bare Ru(0001), reaction Ru(tmm)(CO)3 → Ru(tmm)(CO)2* + CO* (Ru(tmm)(CO)3 = tricarbonyl(trimethylenemethane)ruthenium) at a full inhibitor layer of iodoethane (bound by EtI → C2H4* + I* + ½ H2; 2.5 per nm²), less one molecule per cell,, 1.57 nm² cell by r2SCAN+rVV10 (remark: not checked against measurements; the inhibitors move aside, over an unknown barrier) → reaction energy (from the separated reactants to the adsorbed products) -3.23 eV
formation of cyclo[C(CHCH2)CHCH(O)CHCHCH]* and H* from cyclo[C(CHCH3)CHCH(O)CHCHCH]* on the Mo(111) facet by optB88-vdW//rev-vdW-DF2 (remark: not checked against measurements) → reaction energy (each species adsorbed separately) -0.29 eV
amorphous SiO2 with 4.1 OH per nm², reaction C2F3O2* + H* → CF3COOH at a full inhibitor layer of CF3COOH (bound by CF3COOH + OH* → C2O2F3* + H2O; 3.4 per nm²), 1.45 nm² cell by optB88-vdW//r2SCAN+rVV10 (remark: r2SCAN+rVV10 missed its lab check on layers' densities and losses; one patch of a glass that a learned potential made; the slab has a lower form) → reaction energy (to the separated products) 1.31 eV